First-principles data

polar orthorhombic (Pca21) HfO2 with La on 18.8% of the cation sites and compensating vacancies on 4.69% of the O sites (stress-free, one quasi-random Hf26La6O61 cell) was studied in r2SCAN+rVV10 (remark: the polar phase is strongly distorted), where its density (ρ) equals 9.521 g/cm³ and its effective phonon frequency of the polar modes equals 274 cm^-1.

Within r2SCAN+rVV10, polar orthorhombic (Pca2_1) HfO2, Ta on 12.5% of cation sites, compensating cation vacancies on 3.12% of cation sites (zero pressure, one Hf27Ta4O64 SQS) is found to have a density (ρ) of 10.399 g/cm³ and an effective phonon frequency of the polar modes of 302 cm^-1.

wurtzite AlN with Zn on 8.33% of the cation sites and Si on 8.33% of the cation sites ((0001) film at -1% biaxial strain, one quasi-random Al40Zn4Si4N48 cell) was studied in r2SCAN+rVV10, where its density (ρ) equals 3.593 g/cm³, its effective frequency of polar phonons polarised perpendicular to c equals 674 cm^-1 and its effective polar phonon frequency along c equals 622 cm^-1.

Randomly located silicon vacancy defects (V_Si) in ZrSi2 (Cmcm, No. 63) (11.8 defects per 100 lattice sites, i.e. 18% of the Si sublattice) was studied in PBEsol, where its D_calc equals 4.79 g/cm³ and its (V − V_perfect)/V_perfect at equal number of lattice sites (uncertainty ≥ 0.5 pp) equals -2.6 %.